Simulation summary

DFT (PBEsol) gives the (10-11) surface plane of IrCo in #164 (6.6 Å film) a near-Fermi-level density of states (DOS, window half-width ≈ 0.2 eV) of 1.296 states/eV per atom, a spin polarization near the Fermi level of -28.20 % and a largest local spin magnetic moment μ_spin of 1.880 Bohr magnetons.

r2SCAN meta-GGA predicts that Sb substituting for Fe in bcc Fe in Im-3m (1 in 32) (remark: doubtful: it includes the strain energy of another functional's geometry) has an energy of substitution of -0.2 eV.

r2SCAN meta-GGA predicts that the (11-20) surface plane of KCdBiCl6 in #149 (10.4 Å film) has a γ_surf of 0.2 J m⁻².

DFT (PBEsol) gives the neutral titanium vacancy (Vac_Ti) in TiVSi4 in #12 (36-atom cell, from the pure elements) (remark: doubtful: it relaxed to a cell whose proportions differ from the given one's by over 8%) a formation energy of 2.2 eV.

r2SCAN meta-GGA gives a neutral iridium-on-tungsten antisite (Ir_W) (site 2 of 2) in WIrRh2 in #38 (32-atom cell) an average nearest-neighbor outward relaxation at the defect site of 0.007 Å and a maximum displacement of a host atom from its unrelaxed position of 0.025 Å.

DFT (PBEsol) gives the neutral oxygen vacancy (V_O) (next to 2 Sn) in Ba3AlSn2O9 in #164 (30-atom cell, from the pure elements) a formation energy of 1.1 eV.

evGW0@r2SCAN predicts that a neutral aluminum-on-indium antisite (Al_In) (site 2 of 2) in In6AlSb7 in #146 (42-atom cell) has a theoretical max. energy gap near E_F of 0.589 eV and a theoretical gap between the highest occupied and lowest unoccupied levels of 0.589 eV.

r2SCAN meta-GGA gives Sr4Se3Te in Pmmm a K_0 of 42 GPa.